Task: estimate the rev-vdW-DF2 result for atomic Cl adsorbed on Si-terminated PtSi(011) (axes b < a < c) precovered with 10.1 Si per nm² (1.58 nm² surface supercell).
Answer: nearest surface Si distance from adsorbate Cl 2.10 Å

Q: What does rev-vdW-DF2 give for atomic Cl adsorbed on Si-terminated Mo3Si(110) precovered with 17.7 F per nm² (1.35 nm² cell) (remark: the surface itself rearranges; the layer rearranges into a higher form than its reference, and a lower one may exist)?
A: The nearest surface Si distance from adsorbate Cl is 2.31 Å and the nearest surface Mo distance from adsorbate Cl is 2.57 Å.

Task: estimate the rev-vdW-DF2 result for atomic chlorine on the Si-terminated (011) surface of IrSi (lattice axes b < a < c), precovered with 8.9 Cl atoms per nm² (1.57 nm² surface supercell).
Answer: nearest surface Si distance from adsorbate Cl 2.07 Å

Q: What does rev-vdW-DF2 give for atomic chlorine adsorbed on the Si-terminated (111) surface of NiSi2 with 5.2 preadsorbed CH2CHCH2 per nm² (1.15 nm² surface supercell) (remark: the surface itself rearranges; the layer has a lower arrangement that the search missed; the search may have missed a lower arrangement of the layer)?
A: The nearest surface Si distance from adsorbate Cl is 2.17 Å.